First-principles data

PET-OMat-S (machine-learned potential) run on CoPt4Ni2Cu (space group P4mm) finished: elastic tensor component C44 = 101.0 GPa, ν_VRH = 0.319, vL (polycrystal) = 4.402 km/s, transverse elastic wave velocity in the polycrystal = 2.271 km/s, Debye temperature ΘD from the average sound velocity = 318.1 K
PET-MAD-S 1.6 (machine-learned potential) run on In2TiF6 (space group P-3m1) (remark: doubtful: the cell is unstable against strain in DFT) finished: elastic tensor component C44 = 14.20 GPa, ν_VRH = 0.367, vL (polycrystal) = 3.504 km/s, transverse elastic wave velocity in the polycrystal = 1.607 km/s, Debye temperature ΘD from the average sound velocity = 214.0 K